{"compound": "two-atom system of uncharged I and Os in free space", "system": "best candidate found for the electronic ground state", "method": "scalar-relativistic r2SCAN", "highest occupied orbital energy (0.9 Å apart) [eV]": -4.52, "highest occupied orbital energy (1 Å apart) [eV]": -4.77, "highest occupied orbital energy (1.1 Å apart) [eV]": -4.68, "highest occupied orbital energy (1.2 Å apart) [eV]": -4.43, "highest occupied orbital energy (1.3 Å apart) [eV]": -5.01, "highest occupied orbital energy (1.4 Å apart) [eV]": -4.43}
{"compound": "two-atom system of uncharged K and V in free space", "system": "best candidate found for the electronic ground state", "method": "scalar-relativistic r2SCAN", "highest occupied orbital energy (0.2 Å apart) [eV]": -7.67, "highest occupied orbital energy (0.25 Å apart) [eV]": -5.40, "highest occupied orbital energy (0.3 Å apart) [eV]": -5.17, "highest occupied orbital energy (0.35 Å apart) [eV]": -3.73, "highest occupied orbital energy (0.4 Å apart) [eV]": -3.98, "highest occupied orbital energy (0.45 Å apart) [eV]": -5.45}
{"compound": "two-atom system of uncharged S and Y in free space", "system": "best candidate found for the electronic ground state", "method": "scalar-relativistic r2SCAN", "highest occupied orbital energy (1.8 Å apart) [eV]": -3.71, "highest occupied orbital energy (2 Å apart) [eV]": -3.98}
{"compound": "two-atom system of uncharged Ga and Ta in free space", "system": "best candidate found for the electronic ground state", "method": "scalar-relativistic r2SCAN", "highest occupied orbital energy (2.4 Å apart) [eV]": -4.36}
{"compound": "two-atom system of uncharged S and Ar in free space", "system": "best candidate found for the electronic ground state", "method": "scalar-relativistic r2SCAN", "highest occupied orbital energy (1 Å apart) [eV]": -3.92, "highest occupied orbital energy (1.1 Å apart) [eV]": -4.19, "highest occupied orbital energy (1.2 Å apart) [eV]": -4.48, "highest occupied orbital energy (1.3 Å apart) [eV]": -4.76, "highest occupied orbital energy (1.4 Å apart) [eV]": -5.02, "highest occupied orbital energy (1.5 Å apart) [eV]": -5.22}
{"compound": "two-atom system of uncharged Ne and Na in free space", "system": "best candidate found for the electronic ground state", "method": "scalar-relativistic r2SCAN", "highest occupied orbital energy (0.1 Å apart) [eV]": -2.53, "highest occupied orbital energy (0.125 Å apart) [eV]": -1.01, "highest occupied orbital energy (0.15 Å apart) [eV]": -2.19, "highest occupied orbital energy (0.2 Å apart) [eV]": -6.82, "highest occupied orbital energy (0.25 Å apart) [eV]": -7.35, "highest occupied orbital energy (0.3 Å apart) [eV]": -6.23}
{"compound": "two-atom system of uncharged P and Ti in free space", "system": "best candidate found for the electronic ground state", "method": "scalar-relativistic r2SCAN", "highest occupied orbital energy (0.45 Å apart) [eV]": -3.10, "highest occupied orbital energy (0.5 Å apart) [eV]": -3.64, "highest occupied orbital energy (0.6 Å apart) [eV]": -4.82, "highest occupied orbital energy (0.7 Å apart) [eV]": -4.52, "highest occupied orbital energy (0.8 Å apart) [eV]": -3.77, "highest occupied orbital energy (0.9 Å apart) [eV]": -3.40}
{"compound": "two-atom system of uncharged Be and Sr in free space", "system": "best candidate found for the electronic ground state", "method": "scalar-relativistic r2SCAN", "highest occupied orbital energy (0.8 Å apart) [eV]": -3.99, "highest occupied orbital energy (0.9 Å apart) [eV]": -3.95, "highest occupied orbital energy (1 Å apart) [eV]": -3.84, "highest occupied orbital energy (1.1 Å apart) [eV]": -3.72, "highest occupied orbital energy (1.2 Å apart) [eV]": -3.63, "highest occupied orbital energy (1.3 Å apart) [eV]": -3.59}
{"compound": "two-atom system of uncharged Ru and Re in free space", "system": "best candidate found for the electronic ground state", "method": "scalar-relativistic r2SCAN", "highest occupied orbital energy (0.8 Å apart) [eV]": -3.91, "highest occupied orbital energy (0.9 Å apart) [eV]": -4.04, "highest occupied orbital energy (1 Å apart) [eV]": -4.42, "highest occupied orbital energy (1.1 Å apart) [eV]": -3.55, "highest occupied orbital energy (1.2 Å apart) [eV]": -3.82, "highest occupied orbital energy (1.3 Å apart) [eV]": -3.85}
{"compound": "an isolated pair of neutral Ni and La atoms", "system": "lowest electronic state found", "method": "scalar-relativistic r2SCAN", "highest occupied orbital energy (1.3 Å apart) [eV]": -2.94, "highest occupied orbital energy (1.4 Å apart) [eV]": -2.94, "highest occupied orbital energy (1.5 Å apart) [eV]": -2.88, "highest occupied orbital energy (1.6 Å apart) [eV]": -2.78, "highest occupied orbital energy (1.8 Å apart) [eV]": -2.54, "highest occupied orbital energy (2 Å apart) [eV]": -2.99}
{"compound": "two-atom system of uncharged Zr and Nb in free space", "system": "best candidate found for the electronic ground state", "method": "scalar-relativistic r2SCAN", "highest occupied orbital energy (0.7 Å apart) [eV]": -4.16, "highest occupied orbital energy (0.8 Å apart) [eV]": -4.46, "highest occupied orbital energy (0.9 Å apart) [eV]": -5.04, "highest occupied orbital energy (1 Å apart) [eV]": -5.64, "highest occupied orbital energy (1.1 Å apart) [eV]": -4.85, "highest occupied orbital energy (1.2 Å apart) [eV]": -4.74}
{"compound": "two-atom system of uncharged Tc and Cd in free space", "system": "best candidate found for the electronic ground state", "method": "scalar-relativistic r2SCAN", "highest occupied orbital energy (1.4 Å apart) [eV]": -3.74, "highest occupied orbital energy (1.5 Å apart) [eV]": -3.91, "highest occupied orbital energy (1.6 Å apart) [eV]": -4.09, "highest occupied orbital energy (1.8 Å apart) [eV]": -3.82, "highest occupied orbital energy (2 Å apart) [eV]": -3.60, "highest occupied orbital energy (2.2 Å apart) [eV]": -4.11}